Within r²SCAN, tetragonal Ti₅Ga₁₁ (#99) is found to have a plasma frequency of 3.41 eV, a rms Fermi velocity of 4.75 ×10⁵ m/s, a resistivity times mean free path of 20.8 ×10⁻¹⁶ Ω m², a lowest plasma frequency of 1.80 eV, a highest plasma frequency of 3.97 eV and a resistivity times mean free path along best axis of 15.5 ×10⁻¹⁶ Ω m².